Calculated properties

Within transition-state theory on RPBE with PBEsol's prefactor, a single rhodium adatom on two pseudomorphic layers of Ru on Rh(111) (remark: not checked against measurements; the added element's arrangement is assumed) is found to have a jump rate per path along the easiest diffusion direction at 25 °C of 210000 s⁻¹, a jump rate per path along the easiest diffusion direction at 100 °C of 5.8e+06 s⁻¹, a jump rate per path along the easiest diffusion direction at 250 °C of 2.6e+08 s⁻¹ and a jump rate per path along the easiest diffusion direction at 400 °C of 2.1e+09 s⁻¹.
A Cl atom (in Cl3Hf; bonded to Hf, and to La of the surface) of the adsorbed product of the step HfCl4 → HfCl3* + Cl* on La2O3(0001) (hexagonal phase, clean surface) (θ = 0.83 nm⁻²) was studied in PBEsol ΔSCF on r²SCAN+rVV10 geometries (remark: its lab check passed, but had no case like this; the product may have lower forms; a little less sure, as it converged slowly), where its Cl 2p3/2 binding energy (referenced to the vacuum level of the adsorbate-free surface, calibrated to one measured line) equals 203.39 eV.
Within PBEsol ΔSCF on r²SCAN+rVV10 geometries, a surface C atom (bonded to 3 H, and to F of the adsorbate; 2.0 Å below the adsorbate-free surface's top heavy atom) beside reacted ClF3 (split into ClF (with no bond to the surface), CH3F (with CH3 from the slab, with no bond to the surface) and F (on Si)) on SiO2 (amorphous, Si-CH3 coverage 4.1 nm⁻²) (θ = 0.69 nm⁻²) (remark: its lab check passed, but had no case like this; one small patch, and a learned potential made the glass; other products may be lower) is found to have a C 1s binding energy (referenced to the vacuum level of the adsorbate-free surface, calibrated to one measured line) of 291.60 eV.
Within r²SCAN+rVV10, the reaction MoOF5* + H2 → MoHF5(OH)* on amorphous Al2O3 with 7.2 OH per nm², carrying the product of MoF6 → MoF5* + F* (with one of the surface's O pulled off it and onto the Mo in the product's settled form, so that the unit has no bond to the surface) (1.11 nm² cell) (remark: not checked against measurements; one patch of a glass that a learned potential made; the precursor's own reaction is doubtful; the slab has a lower form) is found to have a surface reaction barrier starting from the adsorbed state of 2.24 eV, a transition-state level, with the zero of energy at the separated reactants of 2.13 eV and a ΔE, separated reactants → adsorbed products of 1.15 eV.